Computed values

Compound	Case	Method	Remark	Result
amorphous InGaZnO4 (cooled at 270 K/ps)	Ga atom (bonded to 4 O; 2.32 Å from the defect) at interstitial H (charge +1; as a hydroxyl; nearest metals Ga at 2.3 Å, Zn at 2.5 Å, Zn at 2.6 Å, Ga at 2.6 Å and Zn at 2.8 Å)	LAK on r2SCAN geometries	such values missed their lab check; a learned potential made the glass; includes a lasting rearrangement of the glass	C_Q (e²qQ/h) of ⁷¹Ga 12.8 MHz
system of two uncharged Hf atoms in free space	lowest electronic state found, classical scattering by the repulsive part of the potential, by centre-of-mass energy	scalar-relativistic PBE0	not checked against measurements	momentum-transfer cross section at 100 eV 5.06 Å²; momentum-transfer cross section at 300 eV 3.39 Å²; momentum-transfer cross section at 1000 eV 2.06 Å²; momentum-transfer cross section at 3000 eV 1.23 Å²
the reaction Ru(chd)* + O* → Ru(cyclo[CH2CHCHCHCHCH])* + OH* on Ru(10-11)	chd: 1,3-cyclohexadiene	optB88-vdW//rev-vdW-DF2	this method puts whole depositions too far uphill	reaction energy at infinite separation of the adsorbed species 0.04 eV
CH₃Cl(a) → CH₃(a) + Cl(a) on TiN(100)-N/Ti	-	RPBE//rev-vdW-DF2	a structure isn't fully relaxed; the reactant is unbound in this method, so this means little	forward activation barrier from the adsorbed reactant 0.42 eV